Computed values

crystal  symmetry  method  interlayer sliding barrier [meV/Å²]  energy barrier for interlayer sliding at the more resistant gap if two exist [meV/Å²]
trigonal Bi₂In₂Te₅  P-3m1  r2SCAN+rVV10  2.98  2.98